| Formula | Symmetry | System | Functional | Remark | Formation energy [eV] |
|---|---|---|---|---|---|
| trigonal YbZn₂As₂ | P3̄m1 | neutral V_As defect, 30-atom supercell, elemental reference states | r2SCAN meta-GGA | doubtful | 2.8 |
| orthorhombic In₅Ga₃P₆Sb₂ | Fmm2 | neutral Cuᵢ defect, 32-atom supercell, elemental reference states | GAM | doubtful: it includes the strain energy of another functional's geometry | 2.0 |
| triclinic Zn₈SSe₇ | P1 | neutral Seᵢ defect, 32-atom supercell, elemental reference states | r2SCAN meta-GGA | - | 2.4 |
| rhombohedral Ga₃AlN₄ | R3m | neutral V_Ga defect (site 2 of 3), 32-atom supercell, elemental reference states | DFT (PBEsol) | - | 7.4 |
| hexagonal MgPdGa | P6̄m2 | neutral Ga_Pd defect, 36-atom supercell, elemental reference states | DFT (PBEsol) | doubtful | 1.2 |
| CoC4N2H8O4 | C2/m | neutral H interstitial, 38-atom cell, from the pure elements | r2SCAN+D3(BJ) | - | 1.1 |
| orthorhombic Zn₄SSeTe₂ | Pmm2 | neutral Te_Zn defect (next to 2 Se and 2 Te), 32-atom supercell, elemental reference states | r2SCAN+D4 | - | 3.6 |
| Ga4BAs5 | R3m | neutral Ga vacancy (site 1 of 4), 40-atom cell, from the pure elements | PBEsol+D3(BJ) | doubtful: it includes the strain energy of another functional's geometry | 2.7 |
| orthorhombic MgScPt₄Si₂ | Amm2 | neutral V_Si defect (6-fold site), 24-atom supercell, elemental reference states | HSE06 hybrid DFT | doubtful: it includes the strain energy of another functional's geometry | 2.6 |
| cubic RhPd₃ | Pm3̄m | neutral V_Rh defect, supercell of 32 atoms, under rhodium-rich conditions | MACE-MPA-0 (machine-learned potential) | - | 0.8 |
| rhombohedral Nb₃W₃Mo₂ | R3̄m | neutral Mo_W defect (next to 6 Nb and 2 W), 32-atom supercell, elemental reference states | PET-OMAD-S (machine-learned potential) | - | -0.2 |
| Y3IrRhPtZn3 | P3 | neutral Rh interstitial, 27-atom cell, from the pure elements | HSE06 hybrid DFT | doubtful: it includes the strain energy of another functional's geometry | 1.1 |
| orthorhombic Hf₅Sb₃ | Fmmm | neutral V_Sb defect (10-fold site), supercell of 32 atoms, under hafnium-rich conditions | PET-OMAD-S (machine-learned potential) | - | 2.8 |
| tetragonal TiNbAl₂ | P4/mmm | neutral Ti_Al defect, 32-atom supercell, elemental reference states | HSE06 hybrid DFT | doubtful: it includes the strain energy of another functional's geometry | 0.9 |
| tetragonal ScAl₄N₅ | I4̄m2 | neutral Alᵢ defect, 50-atom supercell, elemental reference states | r2SCAN+D3(BJ)-ATM | doubtful: it includes the strain energy of another functional's geometry | 5.4 |
| Ge2Sb4S3Te5 | Cm | neutral Te vacancy (site 4 of 5), 42-atom cell, from the pure elements | rVV10 | - | 1.3 |
| monoclinic CdHgTe₂ | P2₁/c | neutral Hg_Cd defect, 32-atom supercell, elemental reference states | r2SCAN+D3(BJ) | - | 0.7 |
| Ti2VSi6 | C222 | neutral Ti vacancy, 36-atom cell, from the pure elements | HSE06 hybrid DFT | doubtful: it includes the strain energy of another functional's geometry | 4.3 |
| Pt2PdAu9 | P4/mmm | neutral Pt vacancy, 24-atom cell, from the pure elements | HSE06 hybrid DFT | doubtful: it includes the strain energy of another functional's geometry | 0.4 |
| orthorhombic ScAl₃N₄ | Amm2 | neutral Oᵢ defect, 64-atom supercell, elemental reference states | DFT-LDA | doubtful: it includes the strain energy of another functional's geometry | -0.7 |
| rhombohedral Y₂Co₁₇ | - | neutral V_Y defect, supercell of 38 atoms, under cobalt-rich conditions | DFT (PBEsol) | - | 4.4 |
| orthorhombic Au₁₂CuIn₃ | Amm2 | neutral In_Au defect (site 3 of 7), 32-atom supercell, elemental reference states | HSE06 hybrid DFT | doubtful: it includes the strain energy of another functional's geometry | -0.3 |
| monoclinic Mg₅Rh₆Bi | C2/m | neutral V_Mg defect (site 2 of 3), 36-atom supercell, elemental reference states | HSE06 hybrid DFT | doubtful: it includes the strain energy of another functional's geometry | 4.2 |
| monoclinic Mg₂Zn₃S₄Se | Cm | neutral V_Zn defect (next to 3 S and 1 Se), 30-atom supercell, elemental reference states | r2SCAN meta-GGA | - | 4.5 |
| monoclinic La₄SbAs₂Te | P2/m | neutral V_Sb defect, 32-atom supercell, elemental reference states | DFT (PBEsol) | - | 3.1 |
| monoclinic RuFeP₄ | P2/m | neutral V_Ru defect, 24-atom supercell, elemental reference states | HSE06 hybrid DFT | doubtful: it includes the strain energy of another functional's geometry | 5.3 |
| InSbSe3 | - | neutral Sb vacancy in a sheet, 35-atom cell, from the pure elements | PET-MAD-S 1.6 (machine-learned potential) | - | 1.7 |
| Ca5Cu2In | Fmmm | neutral Ca vacancy (9-fold site), 32-atom cell, from the pure elements | PET-OMat-S (machine-learned potential) | - | 1.5 |
| VRuCoPt | Pmmm | neutral Ru-on-V antisite, 32-atom cell, from the pure elements | BEEF-vdW | doubtful: it includes the strain energy of another functional's geometry | 2.0 |
| tetragonal Ba₂Mg₄GaSn₃ | P4̄m2 | neutral V_Mg defect (site 2 of 3), 30-atom supercell, elemental reference states | r2SCAN+SOC | doubtful: it includes the strain energy of another functional's geometry | 2.0 |
| La4Ni3Sb8 | P-4m2 | neutral La vacancy (13-fold site), 30-atom cell, from the pure elements | HSE06 hybrid DFT | doubtful: it includes the strain energy of another functional's geometry | 4.7 |
| tetragonal InGaB₂N₄ | I4̄2m | neutral V_N defect, 32-atom supercell, elemental reference states | DFT (PBEsol) | doubtful | 1.9 |